DFT results

Q: What does rev-vdW-DF2//r2SCAN+rVV10 give for the ligand transfer F* + Htfac → tfac* + HF (tfac = trifluoroacetylacetonate), which hands tfac to a top Si atom (originally bonded to 3 O and 1 F) on α-cristobalite SiO2(101) with an F coverage of 4.9 nm⁻² (1.63 nm² surface cell) (remark: r2SCAN+rVV10 missed its lab check on barriers)?
A: The intrinsic barrier from the adsorbed state is 1.32 eV, the energy of the TS referenced to the separated reactants is 0.87 eV and the reverse barrier from the adsorbed products is 0.02 eV.

Task: estimate the rev-vdW-DF2 result for the band of the rock of GeH3 bonded to Ge (2 modes per cell) at the reacting site after the step Ge2H6(g) → Ge2H5* + H* (at the two atoms of one dimer (bare Ge and bare Ge)) on (2×1) Si(001) with H termination everywhere else (cell area 2.4 nm²) (remark: not checked against measurements; the product may have lower forms).
Answer: infrared intensity I⊥ (per cell, field perpendicular to the surface plane) 7.1 km/mol

Task: estimate the RPBE ΔSCF on r2SCAN+rVV10 geometries result for a C atom (bonded to 3 H and C) of intact adsorbed HexSH on clean Cu(111) surface (adsorbed at an areal density of 0.67/nm²) (remark: its lab check passed, but had no case like this).
Answer: EB(C 1s) (EF = 0, calibrated to one experimental line) 284.49 eV

Q: What does PBE0-D3(BJ)//ωB97X-D3(BJ) give for the reactant complex of the gas-phase abstraction Rh(MeCp)(chd) + O → Rh(cyclo[C(CH2)CHCHCHCH])(chd) + OH (triplet; chd: 1,3-cyclohexadiene) (remark: not checked against measurements)?
A: The enthalpy minus the summed enthalpies of the isolated reactants, all at 298 K is -182.7 kJ/mol.